Calculated properties

- (110) face of bare copper, ordered monolayer of the amine C6H7N (R-NH2 → RNH2*, R = phenyl), packing density 3.72 molecules/nm², 1 per supercell: rev-vdW-DF2 (remark: not checked against measurements) work function Φ of the uncoated substrate 4.74 eV
- (111) face of bare aluminum, ordered monolayer of C6H6O (R-OH → RO* + ½ H2, R = phenyl), packing density 3.63 molecules/nm², 1 per supercell: BEEF-vdW on rev-vdW-DF2 geometries (remark: not checked against measurements) work function Φ of the uncoated substrate 4.29 eV
- bare (110)-oriented RuAl surface, ordered monolayer of the thiol C12H23F3S (R-SH → RS* + ½ H2, R = 12,12,12-trifluorododecyl), packing density 3.99 molecules/nm², 1 per supercell: optB88-vdW on rev-vdW-DF2 geometries (remark: not checked against measurements; r2SCAN+rVV10's magnetism here may be an artefact; noisy by about 0.05 eV) work function Φ of the uncoated substrate 4.92 eV
- bare θ-TaN(0001), Ta termination, ordered monolayer of the phosphonic acid C12H27O3P (R-PO(OH)2 → RPO3H* + ½ H2, R = dodecyl), packing density 4.48 molecules/nm², 1 per supercell: rev-vdW-DF2 (remark: not checked against measurements) work function Φ of the uncoated substrate 5.32 eV
- bare Au(111), ordered monolayer of the phosphonic acid C11H25O4P (R-PO(OH)2 → RPO3H* + ½ H2, R = 11-hydroxyundecyl), 3.43 molecules per nm², 1 per cell: optB88-vdW on rev-vdW-DF2 geometries (remark: not checked against measurements; noisy by about 0.05 eV; without the herringbone reconstruction) work function Φ of the uncoated substrate 5.48 eV
- (110) face of bare tantalum, ordered monolayer of the carboxylic acid C12H25NO2 (R-COOH → RCOO* + ½ H2, R = 11-aminoundecyl), packing density 5.21 molecules/nm², 2 per supercell: optB88-vdW on rev-vdW-DF2 geometries (remark: not checked against measurements; noisy by about 0.05 eV) work function Φ of the uncoated substrate 4.99 eV
- bare Ir(111), ordered monolayer of the carboxylic acid C13H23F3O2 (R-COOH → RCOO* + ½ H2, R = 12,12,12-trifluorododecyl), 3.14 molecules per nm², 1 per cell: optB88-vdW on rev-vdW-DF2 geometries (remark: not checked against measurements; noisy by about 0.05 eV) work function Φ of the uncoated substrate 5.78 eV
- bare Ag(111), ordered monolayer of the carboxylic acid C13H23F3O2 (R-COOH → RCOO* + ½ H2, R = 12,12,12-trifluorododecyl), 3.97 molecules per nm², 2 per cell: optB88-vdW on rev-vdW-DF2 geometries (remark: not checked against measurements; noisy by about 0.05 eV) work function Φ of the uncoated substrate 4.81 eV
- (111) face of bare platinum, ordered monolayer of the phosphonic acid C12H24F3O3P (R-PO(OH)2 → RPO3H* + ½ H2, R = 12,12,12-trifluorododecyl), packing density 5 molecules/nm², 1 per supercell: rev-vdW-DF2 (remark: not checked against measurements) work function Φ of the uncoated substrate 5.98 eV
- bare Ti(0001), ordered monolayer of the thiol C18H38S (R-SH → RS* + ½ H2, R = octadecyl), 5.39 molecules per nm², 2 per cell: rev-vdW-DF2 (remark: not checked against measurements; r2SCAN+rVV10's magnetism here may be an artefact) work function Φ of the uncoated substrate 4.56 eV